DFT results

According to HSE06 on r2SCAN geometries, an In atom (bonded to 6 O at 2.06 to 2.58 Å) in a-In-Zn-O (cation ratio In:Zn = 1:1) (quenched, defect-free, sample ID 3) (remark: such values missed their lab check, which had only other elements; a learned potential made the glass; the sign means little, as η is near 1) has a ¹¹⁵In quadrupolar coupling constant C_Q of 279 MHz.
At the r²SCAN level, an In atom (bonded to 7 O; to 6 O without the defect; 3.73 Å from the defect) at an O vacancy holding two H (charge 0; as two H on metals; the missing O was bonded to 1 In and 2 Ga; nearest metals Ga at 2.0 Å, Ga at 2.0 Å, In at 2.4 Å, Zn at 2.9 Å and Zn at 3.0 Å) in amorphous InGaZnO4 (a-InGaZnO4) (remark: such values missed their lab check, which had only other elements; a learned potential made the glass) shows a ¹¹⁵In quadrupolar coupling constant C_Q of 90 MHz and an EFG asymmetry parameter η of 0.84.
According to r²SCAN, an In atom (bonded to 6 O; 2.37 Å from the defect) at an O vacancy holding two H (charge +2; as one H on metal and a hydroxyl; the missing O was bonded to 1 In and 3 Zn; nearest metals Zn at 1.8 Å, In at 2.0 Å, Zn at 2.4 Å, Zn at 2.4 Å and In at 3.6 Å) in non-crystalline In–Ga–Zn oxide with [In]:[Ga]:[Zn] = 5:1:6 (remark: such values missed their lab check, which had only other elements; a learned potential made the glass; includes a lasting rearrangement of the glass) has a ¹¹⁵In quadrupolar coupling constant C_Q of 182 MHz and an EFG asymmetry parameter η of 0.55.
According to LAK on r2SCAN geometries, an In atom (bonded to 6 O at 2.15 to 2.28 Å) in a-In-Zn-O (cation ratio In:Zn = 2:1) (quenched, defect-free, sample ID 2) (remark: such values missed their lab check, which had only other elements; a learned potential made the glass) has a ¹¹⁵In quadrupolar coupling constant C_Q of 93 MHz.
At the r²SCAN level, an In atom (bonded to 5 O; to 6 O without the defect; 2.37 Å from the defect) at an O vacancy (charge 0; the missing O was bonded to 4 In; nearest metals In at 1.7 Å, In at 2.1 Å, In at 2.2 Å, In at 2.4 Å and Ga at 3.4 Å) in non-crystalline In–Ga–Zn oxide with [In]:[Ga]:[Zn] = 3:1:2 (remark: such values missed their lab check, which had only other elements; a learned potential made the glass; includes a lasting rearrangement of the glass) shows a ¹¹⁵In quadrupolar coupling constant C_Q of 165 MHz and an EFG asymmetry parameter η of 0.83.
At the HSE06 on r2SCAN geometries level, an In atom (bonded to 6 O; 3.87 Å from the defect) at an O vacancy holding one H (charge +1; as H on metal; the missing O was bonded to 2 In and 1 Zn; nearest metals In at 2.1 Å, In at 2.1 Å, Zn at 2.2 Å, In at 3.2 Å and Zn at 3.2 Å) in non-crystalline In–Ga–Zn oxide with [In]:[Ga]:[Zn] = 5:1:3 (remark: such values missed their lab check, which had only other elements; a learned potential made the glass) shows a ¹¹⁵In quadrupolar coupling constant C_Q of 175 MHz.
At the r²SCAN level, an In atom (bonded to 6 O; 3.75 Å from the defect) at interstitial H (charge -1; as a hydroxyl; nearest metals Ga at 2.4 Å, In at 2.7 Å, In at 2.9 Å, Zn at 2.9 Å and In at 3.1 Å) in non-crystalline In–Ga–Zn oxide with [In]:[Ga]:[Zn] = 2:1:1 (remark: such values missed their lab check, which had only other elements; a learned potential made the glass; the structure isn't a minimum in HSE06; it may ionize in a larger cell; metals trap two of the electrons, and in HSE06 such forms are almost never as stable as charge +1; includes a lasting rearrangement of the glass; the sign means little, as η is near 1) shows a ¹¹⁵In quadrupolar coupling constant C_Q of 126 MHz and an EFG asymmetry parameter η of 0.97.
According to r2SCAN with semicore states, an In atom (bonded to 6 O at 2.09 to 2.21 Å) in non-crystalline In–Ga–Zn oxide with [In]:[Ga]:[Zn] = 3:2:1 (quenched, defect-free, sample ID 1) (remark: such values missed their lab check, which had only other elements; a learned potential made the glass; the sign means little, as η is near 1) has a ¹¹⁵In quadrupolar coupling constant C_Q of 96 MHz.
At the r²SCAN level, an In atom (bonded to 5 O; to 6 O without the defect; 2.59 Å from the defect) at an O vacancy (charge +2; the missing O was bonded to 4 In; nearest metals In at 2.5 Å, In at 2.6 Å, In at 2.6 Å, In at 2.8 Å and In at 3.3 Å) in amorphous In2O3 (a-In2O3) (remark: such values missed their lab check, which had only other elements; a learned potential made the glass) shows a ¹¹⁵In quadrupolar coupling constant C_Q of 301 MHz and an EFG asymmetry parameter η of 0.80.
According to r²SCAN, an In atom (bonded to 5 O; 2.83 Å from the defect) at interstitial H (charge +1; as a hydroxyl; nearest metals Zn at 2.4 Å, In at 2.6 Å, Ga at 2.6 Å, In at 2.7 Å and In at 2.8 Å) in non-crystalline In–Ga–Zn oxide with [In]:[Ga]:[Zn] = 10:1:1 (remark: such values missed their lab check, which had only other elements; a learned potential made the glass) has a ¹¹⁵In quadrupolar coupling constant C_Q of 287 MHz and an EFG asymmetry parameter η of 0.13.
According to HSE06 on r2SCAN geometries, an In atom (bonded to 6 O; 2.25 Å from the defect) at an O vacancy holding two H (charge 0; as two H on metals; the missing O was bonded to 4 In; nearest metals In at 2.3 Å, In at 2.6 Å, In at 2.6 Å, In at 2.8 Å and Zn at 3.0 Å) in amorphous In-Zn oxide (In:Zn = 1:2) (remark: such values missed their lab check, which had only other elements; a learned potential made the glass) has a ¹¹⁵In quadrupolar coupling constant C_Q of -140 MHz.
At the r²SCAN level, an In atom (bonded to 5 O; to 6 O without the defect; 2.30 Å from the defect) at an O vacancy holding one H (charge +1; as H on metal; the missing O was bonded to 2 In and 1 Ga; nearest metals Ga at 1.7 Å, In at 2.2 Å, In at 2.3 Å, Zn at 2.7 Å and Zn at 3.5 Å) in amorphous In-Ga-Zn oxide (In:Ga:Zn = 4:2:3) (remark: such values missed their lab check, which had only other elements; a learned potential made the glass) shows a ¹¹⁵In quadrupolar coupling constant C_Q of 217 MHz and an EFG asymmetry parameter η of 0.26.
According to r²SCAN, an In atom (bonded to 6 O; 3.72 Å from the defect) at interstitial H (charge +1; as a hydroxyl; nearest metals In at 2.6 Å, In at 2.6 Å, Ga at 2.8 Å, In at 2.8 Å and In at 3.2 Å) in a-In-Ga-O (cation ratio In:Ga = 3:1) (remark: such values missed their lab check, which had only other elements; a learned potential made the glass; includes a lasting rearrangement of the glass; the sign means little, as η is near 1) has a ¹¹⁵In quadrupolar coupling constant C_Q of 112 MHz and an EFG asymmetry parameter η of 0.94.
At the LAK on r2SCAN geometries level, an In atom (bonded to 6 O at 2.08 to 2.37 Å) in amorphous In-Ga-Zn oxide (In:Ga:Zn = 2:3:1) (defect-free, quenched sample 2) (remark: such values missed their lab check, which had only other elements; a learned potential made the glass) shows a ¹¹⁵In quadrupolar coupling constant C_Q of 195 MHz.
According to LAK on r2SCAN geometries, an In atom (bonded to 6 O at 2.13 to 2.27 Å) in non-crystalline In–Ga–Zn oxide with [In]:[Ga]:[Zn] = 3:1:1 (quenched, defect-free, sample ID 3) (remark: such values missed their lab check, which had only other elements; a learned potential made the glass) has a ¹¹⁵In quadrupolar coupling constant C_Q of -97 MHz.
At the LAK on r2SCAN geometries level, an In atom (bonded to 5 O; 3.50 Å from the defect) at interstitial H (charge -1; as a hydroxyl; nearest metals In at 2.5 Å, Zn at 2.6 Å, In at 2.7 Å, In at 2.7 Å and In at 3.0 Å) in non-crystalline In–Ga–Zn oxide with [In]:[Ga]:[Zn] = 4:1:1 (remark: such values missed their lab check, which had only other elements; a learned potential made the glass; it may ionize in a larger cell; metals trap two of the electrons, and in HSE06 such forms are almost never as stable as charge +1) shows a ¹¹⁵In quadrupolar coupling constant C_Q of 247 MHz.